According to LAK, WTiSi3C5 (P3m1) has an average volume per atom of 11.6 Å3/atom.

At the PBEsol+D3(BJ) level, CdCu2O3 (No. 59) shows a density of states N(E) averaged over approximately EF ± 0.4 eV of 0.292 states/eV per atom.

According to PBEsol+D3(BJ), Mg2Zn2S3Se (Pm) (+1.6% uniaxial strain along [010]) has an average volume per atom of 21.2 Å3/atom.

According to PBEsol, SiGe (No. 199) (cell parameters taken from SiSn) has a density of states N(E) averaged over approximately EF ± 0.4 eV of 0.203 states/eV per atom.